compound & symmetry & system & method & remark & result \\
\hline
low quartz (silica) & - & K-C pair (K_{i}–C_{O}), charge +2, C1 symmetry, local vibrational mode: the only one, in a phonon gap & DFT (r2SCAN) & may lie within the host's longitudinal optical band & mode kinetic energy fraction on the defect C 0.77; fractional contribution to the mode kinetic energy from a Si neighbour 1.93 Å away from the C of the defect 0.07; fractional contribution to the kinetic energy of the mode from one oxygen atom located 1.52 Å from the defect carbon 0.07; fractional contribution to the mode kinetic energy from a Si neighbour 1.92 Å away from the C of the defect 0.05; angle between the c axis and the displacement of the defect C atom 49 degrees \\
beta-silicon nitride & - & Hf-B pair (Hf_{Si}–B_{Si}), charge 0, C1 but nearly Cs symmetry, local vibrational mode: the 3rd highest of 3, mostly of atoms other than the defect's B, in a phonon gap & DFT (r2SCAN) & may lie within the host's longitudinal optical band & kinetic energy distribution (KED) fraction for the more weakly contributing of 2 N atoms located 1.57 Å from the defect B 0.03 \\
4H-silicon carbide & P63mc & N-H pair (N_{i}–H_{i}), 4H polytype, charge 0, Cs symmetry, local vibrational mode: the 5th highest of 8 & DFT (r2SCAN) & - & mode kinetic energy fraction on the defect N 0.68; mode KE fraction on one Si at 1.69 Å from defect N (higher of 2 values) 0.11; squared amplitude of the normalised mass-weighted eigenvector on a Si atom 1.69 Å from the defect N, smaller of 2 such values 0.07; mode kinetic energy fraction on the defect H 0.05; fractional contribution to the mode kinetic energy from a C neighbour 1.09 Å away from the H of the defect 0.04; angle between the c axis and the displacement of the defect N atom 22 degrees \\
monoclinic hafnium oxide & - & Sn-Si pair (Sn_{Hf}–Si_{Hf}), charge +1, C1 symmetry, local vibrational mode: the 3rd highest of 3, mainly a stretch of O-Si & DFT (r2SCAN) & may lie within the host's longitudinal optical band & fractional contribution to the kinetic energy of the mode from one oxygen atom located 1.66 Å from the defect silicon 0.56; mode kinetic energy fraction on the defect Si 0.20; fractional contribution to the kinetic energy of the mode from one oxygen atom located 1.68 Å from the defect silicon 0.10; fractional contribution to the kinetic energy of the mode from one oxygen atom located 1.64 Å from the defect silicon 0.05 \\
wurtzite gallium nitride & - & H-F pair (H_{i}–F_{N}), charge +1, C1 symmetry, local vibrational mode: the 4th highest of 4, in a phonon gap & DFT (r2SCAN) & - & mode kinetic energy fraction on the defect F 0.75; fractional contribution to the mode kinetic energy from a Ga neighbour 1.93 Å away from the F of the defect 0.07; fractional contribution to the mode kinetic energy from a Ga neighbour 1.95 Å away from the F of the defect 0.05; mode kinetic energy fraction on the defect H 0.02; angle between the c axis and the displacement of the defect F atom 37 degrees \\
silicon-I & - & H-Fe pair (H_{i}–Fe_{i}), charge +1, Cs symmetry, local vibrational mode: the highest of 2, mainly a stretch of Si-H & DFT (r2SCAN) & - & mode kinetic energy fraction on the defect H 0.98; fractional contribution to the mode kinetic energy from a Si neighbour 1.64 Å away from the H of the defect 0.02; angular deviation from ⟨111⟩ of the motion of the hydrogen atom in the defect 15 degrees \\
monoclinic IGZO & P2/m & Si substitutional on Ga (Si_{Ga}), Ga and Zn ordered in rows, charge +1, Cs symmetry, local vibrational mode: the 4th highest of 4 & DFT (r2SCAN) & - & fraction of the mode's kinetic energy on an O atom 1.66 Å from the defect's Si (larger fraction of 2 such atoms) 0.28; kinetic energy distribution (KED) fraction for the more weakly contributing of 2 O atoms located 1.66 Å from the defect Si 0.27; mode kinetic energy fraction on the defect Si 0.22; fractional contribution to the kinetic energy of the mode from one oxygen atom located 1.64 Å from the defect silicon 0.09; fractional contribution to the kinetic energy of the mode from one oxygen atom located 1.68 Å from the defect silicon 0.07 \\
anatase titanium dioxide & I41/amd & H-F pair (H_{i}–F_{O}), charge +2, C1 but nearly Cs symmetry, local vibrational mode: the highest of 2, mainly a stretch of O-H & DFT (r2SCAN) & the defect's name may not fit its relaxed structure & mode kinetic energy fraction on the defect H 0.94; fractional contribution to the kinetic energy of the mode from one oxygen atom located 0.98 Å from the defect hydrogen 0.06; angle between the c axis and the displacement of the defect H atom 84 degrees \\